compound, symmetry, system, theory, remark, result
Sc5Pt4Ga, P4/mmm, -, MS-B86bl, doubtful, density of states within about 0.2 eV of the Fermi level 0.511 states/eV per atom
Mg2SnSiN4, I-42m, -, HSE06, -, lattice constant a 4.498 Å; lattice constant c 9.479 Å; density 4.354 g/cm³; mean distance to the nearest neighbour 1.877 Å
Mn2N, P4_2/mnm, -, PBEsol, -, volume 9 Å³ per atom
4H-GeC, P6_3mc, "-4.5% uniaxial strain along [0001], other dimensions held", LDA, -, mean electron effective mass 0.34 electron masses